[LAK on r2SCAN geometries] a-InGaZnO4 (low density, 5.24 g/cc), O atom (bonded to 2 Ga and 1 Zn; 3.61 Å from the defect) at an O vacancy (charge 0; the missing O was bonded to 1 In, 1 Ga and 1 Zn; nearest metals Zn at 1.6 Å, Ga at 1.8 Å, In at 2.5 Å, Zn at 2.6 Å and In at 3.1 Å) (remark: such values missed their lab check; a learned potential made the glass): quadrupole coupling C_Q of ¹⁷O = 4.47 MHz
[scalar-relativistic MP2] an isolated pair of neutral Kr and Os atoms, lowest electronic state found, relative to the separate atoms (remark: not checked against measurements; lacks spin-orbit coupling, which matters here; less sure, as one determinant describes the pair poorly): interaction energy (2 Å apart) = 3.601 eV
[DD-r2SCAN] cubic BN (boron nitride) (F-43m, cubic), (C_N + v_B) complex, in its lowest form at each charge (remark: not checked against measurements): lowest principal value of the elastic dipole (positive if it expands the crystal) (charge 0) = -0.1 eV, middle principal value of the elastic dipole (positive if it expands the crystal) (charge 0) = 9.5 eV, highest principal value of the elastic dipole (positive if it expands the crystal) (charge 0) = 9.5 eV
[ωB97X-D3(BJ)] homogeneous gas reaction in which IrCl3 oxidatively adds NH3 to afford IrH(NH2)Cl3 (remark: spin-contaminated): activation entropy at 298 K and 1 bar (from separated reactants, singlet path) = -168.0 J/(mol K), zero-point contribution to the activation enthalpy (from separated reactants, singlet path) = -2.8 kJ/mol
[r2SCAN+rVV10] bare TiN(100), reaction MoCl5 → MoCl4* + Cl* at a full inhibitor layer of trichloro(propyl)silane (bound by Si(nPr)Cl3 → SiC3H7Cl2* + Cl*; 1.7 per nm²), less one molecule per cell,, 1.78 nm² cell (remark: an unconfirmed saddle; its electronic state is in doubt): reacting Mo-Cl distance at the transition state = 3.55 Å, reacting Cl-Ti distance at the transition state = 2.87 Å
[ωB97M-V//r2SCAN+rVV10] benzaldehyde adsorbed on Si0.5Ge0.5(100)-(2×1), with one H on each dimer atom, coverage 0.82 per nm², intact (remark: not checked against measurements; one random arrangement of the alloy; at best metastable, as a reacted form is lower in r2SCAN+rVV10): adsorption energy (negative if bound) = -0.54 eV
[r2SCAN+rVV10] m-HfO2 (010) slab in vacuum (P21/c, 6 cation layers), with 1 × (O replaced by NH) on each face per 26 Å² cell (remark: not checked against measurements): mean bond length of NH bound to 2 cations (at the surface) = 2.06 Å, mean Bader charge of NH bound to 2 cations (at the surface) = -1.15 e, mean bond length of O bound to 2 cations (at the surface) = 1.97 Å, mean Bader charge of O bound to 2 cations (at the surface) = -1.25 e, mean bond length of O bound to 4 cations (at the surface) = 2.21 Å, mean Bader charge of O bound to 4 cations (at the surface) = -1.37 e
[optB88-vdW//rev-vdW-DF2] loss of one O atom from adsorbed OC(O)C(O)O to the Cu(111) surface, leaving OC(O)CO* and O* (remark: not checked against measurements): reaction energy (each species adsorbed separately) = 0.93 eV
[harmonic transition-state theory on RPBE//rev-vdW-DF2] dissociation of adsorbed Al(C2H5)2(acac) into adsorbed Al(C2H5)2 and adsorbed acac on Al/Ni-terminated NiAl(110), acac: acetylacetonate (remark: DFT didn't follow the whole path; the reactant is unbound in this method, so this means little): log10 of the forward rate constant in s⁻¹ (200 °C) = 3.5, log10 of the forward rate constant in s⁻¹ (300 °C) = 5.4, log10 of the forward rate constant in s⁻¹ (400 °C) = 6.7
[B2GP-PLYP-D3(BJ)//ωB97X-D3(BJ)] the gas-phase dissociative electron attachment e⁻ + Co(allyl)(CO)2 → Co(CO)2 + allyl⁻ (remark: not checked against measurements; spin-contaminated): thermochemical threshold energy at 0 K = 2.44 eV
[HSE06+rVV10 on r2SCAN+rVV10 geometries] Bi/1H-MoTe2 free-standing monolayer with one Te2 double vacancy, both Te atoms of a column removed (one Bi atom), where it lands, in a periodic sheet of 61 atoms: highest filled level relative to the vacuum (on the atom's side) = -5.12 eV, lowest empty level relative to the vacuum (on the atom's side) = -4.58 eV
[r2SCAN-D4/SMD//B3LYP-D4] the aqueous cleavage of the Si-O bond of SiF3-OSiH3 (a cluster model of SiO2) by F⁻, 3 further explicit waters, etchant at 1 mol/L, associative path (remark: this method missed its lab check; no saddle was found, so a constrained structure stands in for it; in ωB97M-V/SMD it lies below a neighboring minimum, so is no barrier from that side): Gibbs energy of the first transition state relative to the separated reactants (Si-F forms, 25 °C) = 24.1 kJ/mol
[HSE06 ΔSCF on r2SCAN+rVV10 geometries] bare (10-10) face of AlN, surface Al atom (bonded to 3 N, and to F of the adsorbate; 0.2 Å above the adsorbate-free surface's top heavy atom) beside reacted NF3 (split into N (on N) and 3 × F (on Al)), coverage 1.08 per nm² (remark: its lab check passed, but had no case like this; other products may be lower): core-level Al 2p3/2 binding-energy shift (relative to the substrate's own line) = -0.20 eV
[harmonic transition-state theory on r2SCAN+rVV10//rev-vdW-DF2] reaction Ru(PhEt)* → Ru* + PhEt* on Ru(0001), PhEt: ethylbenzene (remark: the same calculation in rev-vdW-DF2 missed its lab check on barriers; DFT didn't follow the whole path): log10 of the forward rate constant in s⁻¹ (200 °C) = 4.0, log10 of the forward rate constant in s⁻¹ (300 °C) = 5.3, log10 of the forward rate constant in s⁻¹ (400 °C) = 6.3, log10 of the backward rate constant in s⁻¹ (300 °C, per site at unit coverages) = 1.2
[ωB97X-D3(BJ)] transition state of the gas-phase oxidative addition Ru(acac)2(CO) + HCl → RuH(acac)2Cl(CO), singlet path; acac: acetylacetonate: Cl-H distance (breaking bond) = 2.86 Å, Cl-H Mayer bond order (breaking bond) = 0.00, Ru-Cl distance (forming bond) = 2.34 Å, Ru-Cl Mayer bond order (forming bond) = 1.00, Ru-H distance (forming bond) = 1.62 Å, Ru-H Mayer bond order (forming bond) = 0.59
[optB88-vdW//rev-vdW-DF2] H abstraction from adsorbed SiH2OC(CH3)(CHC(CH3)(O)), giving SiHOC(CH3)(CHC(CH3)(O))* + H*, on Mo(321) (remark: the same calculation in rev-vdW-DF2 missed its lab check): activation barrier from the adsorbed reactant = 0.16 eV
[ωB97X-D3(BJ)] addition MoO2I2(g) + CH3OH(g) → Mo(OHCH2O)(OH)I2(g): reaction entropy at 298 K and 1 bar = -156.5 J/(mol K), zero-point contribution to the reaction enthalpy = 8.8 kJ/mol
[rev-vdW-DF2] Zn(C2H5)2/W(110) (clean surface), coverage 0.88 per nm², intact (remark: the same calculation in r2SCAN+rVV10 missed its lab check; at best metastable, as a reacted form is lower in r2SCAN+rVV10): adsorption energy (negative if bound) = -1.81 eV
[transition-state theory on ωB97M-V//r2SCAN+rVV10] amorphous Si3N4 film surface with NH2 and NH site densities of 4.3 and 4.3 nm⁻², respectively, reaction Mo(CO)6 → Mo(CO)5* + CO at a full inhibitor layer of benzotriazole (bound by benzotriazole + NH2* → C6H4N3* + NH3; 3.4 per nm²), less one molecule per cell,, 1.16 nm² cell, gas at 10 Pa (remark: not checked against measurements; its edge-sharing tetrahedra may be unusually reactive; one patch of a glass that a learned potential made; the slab has a lower form; with estimated vibrations): log10 of the net rate per site in s⁻¹, ignoring competing reactions (150 °C) = -10.9, log10 of the net rate per site in s⁻¹, ignoring competing reactions (250 °C) = -9.0, log10 of the net rate per site in s⁻¹, ignoring competing reactions (350 °C) = -7.7
[transition-state theory with Eckart tunneling on ωB97M-V//ωB97X-D3(BJ)] the gas-phase addition MoOCl3 + H2 → MoH(OH)Cl3 (remark: not checked against measurements; may be far slower at low pressure): log10 of the reaction probability per collision (100 °C, high-pressure limit) = -26.0, log10 of the reaction probability per collision (200 °C, high-pressure limit) = -21.5, log10 of the reaction probability per collision (300 °C, high-pressure limit) = -18.5, log10 of the reaction probability per collision (400 °C, high-pressure limit) = -16.4
[PBEsol ΔSCF on r2SCAN+rVV10 geometries] non-crystalline Al2O3 carrying 7.2 OH per nm² of surface, O atom (bonded to C, and to Al of the surface; accepting an H bond from O) of intact adsorbed acetylacetone (enol), coverage 0.90 per nm² (remark: one small patch, and a learned potential made the glass; the surface is metastable, as it has a lower form): core-level O 1s binding energy (from the vacuum level of the adsorbate-free surface, calibrated to one measured line) = 537.97 eV, core-level O 1s binding-energy shift (relative to the substrate's own line) = 1.93 eV
[RPBE on rescaled r2SCAN geometries] TiSi2 (Fddd), Cl migration by the interstitial mechanism, at rest Cl takes a site of Si and pushes that atom out, with a the shortest axis and c the longest (remark: not checked against measurements; by separate channels that join only at a higher energy): migration barrier for diffusion within the (010) plane (without zero-point energy) = 1.02 eV, migration barrier for diffusion within the (010) plane (with zero-point energy from r2SCAN) = 1.02 eV
[ωB97M-V//ωB97X-D3(BJ)] gas-phase dissociative ionization e⁻ + SnCl3(OiPr) → SnCl3 + OiPr⁺ (rearranged) + 2 e⁻ (remark: not checked against measurements): thermochemical threshold energy at 0 K = 8.71 eV
[r2SCAN with spin–orbit coupling] rock-salt argentous fluoride (Fm-3m, cubic), r2SCAN structure (remark: its Fermi surface is small, so slight doping could change this greatly; it has a gap, or nearly one, in some functional, so may be no metal; the lattice has imaginary phonons at 295 K in one or more functionals): ballistic conductance per area (across the (001) plane) = 0.0180 ×10¹⁵ S/m², ballistic conductance per area (across the (110) plane) = 0.0193 ×10¹⁵ S/m², ballistic conductance per area (across the (111) plane) = 0.0194 ×10¹⁵ S/m²
[rev-vdW-DF2//r2SCAN+rVV10] α-cristobalite SiO2(101) with 4.9 single silanols per nm², etch step (*O)SiF3 + H2S(g) → *OH + SiF3(SH)(g) (H2S breaking the last Si-O back bond; once the site has reacted with 2 HF), 1.63 nm² cell (remark: not checked against measurements): adsorption energy before reaction (negative if bound) = -0.48 eV, reaction energy (from the separated reactants to the separated products) = 0.70 eV, reaction energy (from the separated reactants to the separated products, at the best site found) = 0.63 eV, reaction energy (from the separated reactants to the adsorbed products, before desorption) = 0.21 eV, desorption energy of the gaseous product = 0.50 eV
[hybrid DFT (HSE06)] P on Se's site in free-standing monolayer 1T-HfSe2 (remark: depends on the cell's size; not checked against measurements): formation energy when neutral (from black P and solid Se) = 2.45 eV
[PBEsol on rescaled r2SCAN geometries] tetragonal Al3Ti (titanium trialuminide) (I4/mmm, tetragonal), freestanding [100]-oriented nanowire, 0.65 nm in diameter,, D022 structure, 8 atoms per repeat, as Al6Ti2: largest atomic magnetic moment = 0.77 μB, lowest atomic magnetic moment (negative if opposed to the largest) = -0.01 μB, net sum of the atomic magnetic moments (per 8-atom cell) = 0.82 μB
[ωB97M(2)//PBE0-D3(BJ)] gas-phase reaction SiI4 + H2S → SiI3(SH) + HI (remark: not checked against measurements; the barrier from the reactants' complex may be much higher): activation enthalpy at 298 K (one step, from separated reactants) = 141.6 kJ/mol
[HSE06 on r2SCAN geometries] amorphous InGaZnO_x (In/Ga/Zn molar ratio 2/1/1), O atom (bonded to 2 In and 1 Ga; 2.94 Å from the defect) at an O vacancy holding one H (charge +1; as H on metal; the missing O was bonded to 3 In and 1 Zn; nearest metals Zn at 1.9 Å, In at 2.1 Å, In at 2.5 Å, In at 2.6 Å and Zn at 3.5 Å) (remark: such values missed their lab check; a learned potential made the glass): quadrupole coupling C_Q of ¹⁷O = 5.12 MHz
[ωB97M-V//ωB97X-D3(BJ)] dissociation of ZnFI into ZnI and F in the gas phase (remark: not checked against measurements): bond dissociation energy at 0 K = 5.09 eV
[optB88-vdW//rev-vdW-DF2] reaction Ni(EtCp)* → Ni(cyclo[C(CHCH3)CHCHCHCH])* + H* on Ni/Si-terminated NiSi(111) (remark: this method puts whole depositions too far uphill): reaction energy (each species adsorbed separately) = -0.63 eV
[PBEsol on r2SCAN+rVV10 geometries] short-circuited metal-ferroelectric-metal capacitor of P4mm BaTiO3(001) with RuO2-terminated SrRuO3(001) as the metal, 17 cation planes thick, ending in BaO, cubic perovskite SrRuO3 strained to fit the film, abrupt single-domain model, with Sr in place of all the outermost cations at its top interface, polarized toward the top interface (remark: not checked against measurements; sensitive to spin; a band edge may be pinned at the Fermi level): out-of-plane electric field in the film (negative if it opposes the polarization) = -2.0 MV/cm